Calculated properties

## bixbyite Y2O3 exposing an adsorbate-free (111) plane, surface Y atom (bonded to 5 O, and to O of the adsorbate; 1.0 Å below the adsorbate-free surface's top heavy atom; one of 3 alike) beside reacted acetic acid (split into C2H3O2 (on Y) and H (on O)), areal coverage of 0.52 per square nanometer
HSE06 ΔSCF on r2SCAN+rVV10 geometries results
remark: its lab check passed, but had no case like this; other products may be lower; less sure for a transition metal in a compound
Y 3d5/2 CLS relative to the substrate component: 0.29 eV

## α-quartz SiO2 in #154, substitutional Al impurity at the Si site paired with a substitutional N impurity at the O site (AlSi–NO), charge +1, spin 1/2, about C1 symmetry, nucleus: O with 1 N at 1.34 Å and 1 Si at 1.73 Å, 1.34 Å from the atom with the most spin
HSE06 results
¹⁷O principal hyperfine coupling constant (smallest in magnitude): 14.8 MHz
oxygen-17 hyperfine interaction tensor eigenvalue with the middle absolute value: 18.3 MHz
principal component of A(¹⁷O) with the largest absolute value: -130 MHz
core contribution to the ¹⁷O Fermi contact term: 38.8 MHz

## amorphous InGaZnO4 of low density (5.53 g/cm³), O atom (bonded to 3 Ga; 2.44 Å from the defect) at an O vacancy holding one H (charge +1; as H on metal; the missing O was bonded to 1 In, 1 Ga and 1 Zn; nearest metals Ga at 1.7 Å, Zn at 2.0 Å, In at 2.3 Å, Ga at 2.8 Å and Ga at 3.3 Å)
r2SCAN results
remark: such values missed their lab check; a learned potential made the glass; includes a lasting rearrangement of the glass
¹⁷O QCC (C_Q): 5.89 MHz
quadrupolar asymmetry parameter ηQ: 0.07

## freestanding Hf0.5Zr0.5O2 membrane with (010) faces and 6 cation layers, derived from the polar oIII polymorph (Pca2_1), c-axis polarization, alternating hafnium and zirconium planes, H2O uptake of 3 per 27 Å² per side
r2SCAN on r2SCAN+rVV10 geometries results
remark: not checked against measurements; some molecules are loosely bound and turn easily; sensitive to the arrangement of H
abs(E_vac(top face) − E_vac(bottom face)): 0.01 eV